formula  space group  case  functional  result  lab value
ordered Hf0.5Zr0.5N  P6_3/mmc, No. 194  -  r2SCAN  volume per atom 11.9 Å^3/atom  -
beta-Cu2V2O7  -  -  r2SCAN+U  ρ 3.85 g/cc; energy relative to the most stable decomposition products -6 meV/atom  density = 3.869 g/cm³ (β (ziesite), calculated from X-ray cell)
TiWO2  Pmn21  gap: HSE06  r2SCAN, with independent particles  thickness for OD 3 at 193 nm 59 nm; real part of the film's complex refractive index at 193 nm 1.86; extinction coefficient k of the film at 193 nm 1.79  -
Cd6 I3 In1 Sb4  R3, No. 146  -  r2SCAN+rVV10, harmonic  r2SCAN wavenumber of the lowest Γ-point optical phonon (negative when imaginary) 26 cm-1; highest Γ-point phonon frequency without LO-TO splitting (r2SCAN) 195 cm-1; min. cell-doubling phonon freq. (r2SCAN, imaginary as negative) 19 cm-1; phonon ω_min (r2SCAN, negative if imaginary, else 0) 0 cm-1; maximum phonon wavenumber at the r2SCAN level 201 cm-1; ⟨ωph⟩ (r2SCAN) 94 cm-1  -
Ag1 Cd1 Sb1 Se4  I-4, No. 82  bands: hse06, direction: fastest, kelvin: 300, field: 100, length: 50  ensemble Monte Carlo (on r2SCAN's valleys corrected by HSE06)  electron peak velocity v_peak 1.08 10⁷ cm/s; field required for 90% of maximum electron velocity 11 kV/cm; electric field at peak electron drift velocity 15 kV/cm; electron velocity roll-off from the peak field Ep to 2E_p 27 %; v_drift (electrons, F = 100 kV/cm) 0.44 10⁷ cm/s; average electron energy at 100 kV/cm 0.453 eV  -
Au1 Li2 Sn2  I4_1/amd, No. 141  -  r2SCAN  total magnetic moment per atom 0.00 μB per atom  -
Mg3Ga9O16  P-4m2  -  r2SCAN  computed band gap Eg 0.00 eV  -
Fe2TiO5  Cc  -  r2SCAN+U  maximum local moment m_max 3.97 μB; magnetization 0.00 T; magnetic energy difference ΔE = E_other − EFM (lowest-energy other order) -143 meV per magnetic atom  -
Tl2Nb2O7  Ima2  -  a learned potential, on a structure that the potential relaxed and DFT didn't  mean atomic volume of the structure optimised with a machine-learned potential and not with DFT 13.66 Å^3/atom; E_f (MLIP energy and geometry, not DFT-relaxed) -2.118 eV/atom; ML-potential decomposition energy (negative if stable, structure relaxed by the potential and not by DFT) 28 meV/atom  -
Cu1 Hf1 O3  P2_1/c, No. 14  -  r2SCAN+U  ρ 8.85 g/cc; energy relative to the most stable decomposition products 122 meV/atom  -
Zr2Co  I4/mcm  -  LDA  spin-fluctuation repulsion parameter μₛ 0.34  -
α-V2O5  Pmmn, No. 59  -  a fit to the RPA's screening (on r2SCAN's bands)  screening parameter μ 1.32 Å⁻¹  -